Computed values

[DFT-HSE06] trigonal Al2ZnP2S (space group P3m1, No. 156): calculated band-gap energy = 2.64 eV